Simulation summary

formula; space group; case; method; remark; result; experimental value
ordered GeS0.125Se0.875; Cm; neutral Ge-on-Se antisite defect (site 3 of 5), 32-atom cell; DFT-HSE06; -; "calculated largest energy gap near the Fermi level 0.495 eV; calculated E_LUMO − E_HOMO 0.495 eV"; -
MgPd5Ag4(101) surface; P4/mmm; 9.3 Å film; DFT-r2SCAN; -; E_vac − E_F 4.45 eV; -
ScIr2Ga7; Fmmm; Hg substituting for Ga (4-fold site), 1 in 21; r2SCAN+SOC; doubtful: it includes the strain energy of another functional's geometry; ΔE_sub 0.97 eV; -
gadolinium aluminate; R-3c; -; DFT-PBEsol; -; largest atomic spin magnetic moment 6.787 Bohr magnetons; GdAlO3 (Pnma): ordered moment 6.1 μB (for Gd, below 0.83 of the Néel temperature, neutron diffraction)
Pt4Si; P4/nmm; -; DFT-r2SCAN; -; density of electronic states g(E) within roughly 0.4 eV on either side of the Fermi level 0.563 states/eV per atom; -
LaAuSn(110) surface; F-43m; 7.3 Å film; DFT (LDA); doubtful: it includes the strain energy of another functional's geometry; surface energy 1.31 J/m^2; -
GdAl; -; (110) film, about 8 Å thick, with In for the outermost Al; DFT-r2SCAN; -; net magnetic moment μ 3.94 μ_B/atom; -
In4Ga4P7As; P1; neutral vacant In site (site 1 of 4), 32-atom cell; DFT-PBEsol; -; "average displacement of first-nearest-neighbor atoms away from the defect site -0.464 angstrom; displacement d_max of the most displaced host atom 0.802 angstrom"; -
Ti2Rh4Ni2B; I4/mmm; -; DFT-PBEsol; -; formation enthalpy -0.65 eV atom⁻¹; -
Sc3Te4; Cmmm; -; DFT-PBEsol; -; density of electronic states g(E) within roughly 0.4 eV on either side of the Fermi level 0.383 states/eV per atom; -
Cd3Se2Te(100) surface; Imm2; 13.2 Å film; HISS; -; calculated min. direct gap 2.296 eV; -
Sn2PtS4Se2; Cm; -; HSE06+D3; -; "lattice constant a 18.89 angstrom; unit-cell edge length b 3.658 angstrom; c lattice constant 5.982 angstrom; ρ 5.774 g/cm³; mean NN distance 2.484 angstrom; lattice parameter β (conventional cell) 90.90 °"; -
SrAgCu; I-4m2; (100) surface, 4.3 Å film; DFT-PBEsol; -; surface energy 0.83 J/m^2; -
YZrZn; Cmcm; neutral native Zr interstitial, 36-atom cell, from the pure elements; DFT-r2SCAN; -; formation energy E_f 2.83 eV; -
TiSTe; P2/m; 2D sheet, 4 layers; rMS-RPBEl; -; E_vac − E_F 4.95 eV; -
Sr2Ca6Ir(111) surface; Fm-3m; 19.5 Å film; SG4; doubtful: it includes the strain energy of another functional's geometry; surface energy 0.41 J/m^2; -
Ni2InSn2; Pmmn; -; DFT-HSE06; doubtful: it includes the strain energy of another functional's geometry; formation enthalpy -0.19 eV atom⁻¹; -
MnZnF4(010) surface; P21/c; 4.8 Å film; DFT-r2SCAN; not the ground state; largest atomic spin magnetic moment 4.591 Bohr magnetons; -
TiPt2Al4; R-3m; (10-11) surface, 10.9 Å film; PBEsol+SOC; -; "density of electronic states g(E) within roughly 0.2 eV on either side of the Fermi level 0.614 states/eV per atom; largest atomic spin magnetic moment 0.310 Bohr magnetons; maximum on-site orbital magnetic moment (absolute value) 0.008 Bohr magnetons"; -
MgAg2GeS4(100) surface; I-4; 11.3 Å film; DFT (LDA); -; conduction band minimum below the vacuum level 5.03 eV; -
K2Hg2AsSb; P3m1; (11-20) surface, 9.3 Å film; PBEsol+D3(BJ); doubtful: it includes the strain energy of another functional's geometry; surface energy 0.54 J/m^2; -
CaMg3Zn(010) surface; P21/m; 6.4 Å film; r2SCAN+D3(BJ); -; E_vac − E_F 3.29 eV; -
ordered Hf0.2Ti0.8C; R-3m; W substituting for Hf, 1 in 4; DFT-HSE06; -; density of electronic states g(E) within roughly 0.4 eV on either side of the Fermi level 0.128 states/eV per atom; -
Hf3Zr4CN6; P1; O substituting for N (site 1 of 6), 1 in 12; mBEEF; -; density of electronic states g(E) within roughly 0.4 eV on either side of the Fermi level 0.289 states/eV per atom; -
Ti3Pt; Pm-3n; -; DFT-r2SCAN; -; formation enthalpy -0.70 eV atom⁻¹; -
Cd2HgSSe2(010) surface; Cmc21; 11.0 Å film; DFT-HSE06; -; conduction band minimum below the vacuum level 4.44 eV; -
Ba2HfSe4; I4/mmm; -; DFT-r2SCAN; -; formation enthalpy -2.04 eV atom⁻¹; -
Ga3Al4N7; R3m; -; HISS; -; "calculated largest energy gap near the Fermi level 5.008 eV; calculated E_LUMO − E_HOMO 5.008 eV"; -
Cu2CrS4; I-42m; sheet, 2 layers; DFT-HSE06; -; calculated band gap 1.23 eV; -
CsKIn3; I4/mmm; -; PET-OMat-S (machine-learned potential); doubtful: the cell and its end members may not have kept one structure; mixing energy relative to Cs2In3 and K2In3 in the I4/mmm structure 3.186 meV atom⁻¹; -
LaCoNiAs2; I-4m2; -; SevenNet-0 (machine-learned potential); without LO-TO splitting; highest phonon wavenumber at q = 0 (without LO–TO splitting) 246 cm-1; -
silicon diselenide; P21/c; Pd substituting for Si (site 2 of 2), 1 in 8; rVV10; -; "lattice constant a 6.316 angstrom; unit-cell edge length b 16.75 angstrom; c lattice constant 6.334 angstrom; avg. dopant–NN distance (4 neighbors) 2.524 angstrom; ΔV/V (per-atom volumes) -1.124 %"; -